First-principles data

r²SCAN on HSE06 geometries run on zinc-blende SiGe (F-43m), C on Si's site next to interstitial H, an ordered alloy, charge 0, spin 1/2, about C3v symmetry, nucleus: Ge with 4 Si at 2.39 to 2.40 Å, 3.65 Å from the atom with the most spin, mean of 3 alike (remark: the isotropic part lacks core polarization) finished: isotropic component of the germanium-73 hyperfine tensor = -17.6 MHz, ⁷³Ge axial hyperfine parameter b (defined by A∥ = a + 2b) = -1.58 MHz
PBEsol on HSE06 geometries run on Ge, vacancy–vacancy complex (Va(Ge)–Va(Ge)), at the measured lattice, charge -1, spin 1/2, about Cs symmetry, nucleus: Ge with 4 Ge at 2.45 to 2.50 Å, 4.48 Å from the atom with the most spin, mean of 2 alike (remark: this charge is never the stable one; another electronic state than HSE06's; may be spin-contaminated; the isotropic part lacks core polarization) finished: isotropic component of the germanium-73 hyperfine tensor = -3.49 MHz, ⁷³Ge axial hyperfine parameter b (defined by A∥ = a + 2b) = -0.57 MHz